DFT results

Within r2SCAN+rVV10, a (100)-oriented Cs1 S1 Se2 V1 surface (P-1) (10.9 Å thick film) is found to have an electron affinity (EA) of 3.74 eV. A sheet of SbSe2 (C2/m) (2 layers) was studied in LDA+SOC, where its electron affinity (EA) equals 4.35 eV. Within HSE06, a (001)-oriented B1 Rb1 S3 surface (P21/c) (5.6 Å thick film) is found to have an electron affinity (EA) of 2.05 eV. Within PBEsol, a (311)-oriented alpha-Li2O surface (18.0 Å thick film) is found to have an electron affinity (EA) of 1.45 eV.